| Formula | Space group | Method | Negative of the reaction energy (−ΔE_r) with solid S [eV per S atom] | First-step sulfur uptake by weight of starting material [%] |
|---|---|---|---|---|
| YCu4Al | Cmmm, #65 | r²SCAN | 3.37 | 9.9 |